Computed values

- H_i defect in amorphous Ga-Zn oxide, cation ratio Ga:Zn = 5:1, N = 174 atoms, sample 3: HSE06 + transition-state theory with r2SCAN prefactors (remark: a learned potential made the glass; the activation energy is too high, to judge by measurements) Arrhenius activation energy of the defect diffusivity (q = +1, 100–400 °C) 1.42 eV, log10 of the diffusion prefactor in cm²/s (charge +1, 100 to 400 °C) -0.7
- H_i defect in amorphous In-Zn oxide, cation ratio In:Zn = 1:3, N = 153 atoms, sample 4: DD-PBE0 + transition-state theory with r2SCAN prefactors (remark: a learned potential made the glass; the activation energy is too high, to judge by measurements; the highest saddle's energy is only estimated) Arrhenius activation energy of the defect diffusivity (q = +1, 100–400 °C) 1.02 eV, log10 of the diffusion prefactor in cm²/s (charge +1, 100 to 400 °C) -1.1
- H_i in a-In-Ga-Zn-O (In:Ga:Zn = 10:1:1), averaged over samples: HSE06 (relaxed in HSE06) + transition-state theory with r2SCAN prefactors (remark: a learned potential made the glass; the activation energy is too high, to judge by measurements) Arrhenius activation energy of the defect diffusivity (q = +1, 100–400 °C) 1.43 eV
- H_i defect in amorphous In-Ga oxide, cation ratio In:Ga = 1:2, N = 180 atoms, sample 7: r2SCAN + transition-state theory (remark: a learned potential made the glass; the activation energy is too high, to judge by measurements) Arrhenius activation energy of the defect diffusivity (q = +1, 100–400 °C) 1.23 eV, log10 of the diffusion prefactor in cm²/s (charge +1, 100 to 400 °C) -2.1
- oxygen vacancy (V_O) in low-density amorphous InGaZnO₄ (ρ = 5.24 g/cm³), N = 168 atoms, sample 6: HISS + transition-state theory with r2SCAN prefactors (remark: a learned potential made the glass; not checked against measurements; corrected for the glass's own relaxation) Arrhenius activation energy of the defect diffusivity (q = +2, 100–400 °C) 2.08 eV, log10 of the diffusion prefactor in cm²/s (charge +2, 100 to 400 °C) 0.8
- H_i in a-In-Ga-Zn-O (In:Ga:Zn = 1:3:6), N = 154 atoms, sample 4: r2SCAN + transition-state theory (remark: a learned potential made the glass; the activation energy is too high, to judge by measurements) Arrhenius activation energy of the defect diffusivity (q = +1, 100–400 °C) 0.94 eV, log10 of the diffusion prefactor in cm²/s (charge +1, 100 to 400 °C) -1.6
- H_i in a-In-Ga-Zn-O (In:Ga:Zn = 1:3:2), N = 168 atoms, sample 6: HSE06 (relaxed in HSE06) + transition-state theory with r2SCAN prefactors (remark: a learned potential made the glass; the activation energy is too high, to judge by measurements) Arrhenius activation energy of the defect diffusivity (q = +1, 100–400 °C) 1.14 eV, log10 of the diffusion prefactor in cm²/s (charge +1, 100 to 400 °C) -0.6
- H_i in a-In-Ga-Zn-O (In:Ga:Zn = 2:1:3), N = 162 atoms, sample 1: HSE06 (relaxed in HSE06) + transition-state theory with r2SCAN prefactors (remark: a learned potential made the glass; the activation energy is too high, to judge by measurements) Arrhenius activation energy of the defect diffusivity (q = +1, 100–400 °C) 1.36 eV, log10 of the diffusion prefactor in cm²/s (charge +1, 100 to 400 °C) -1.6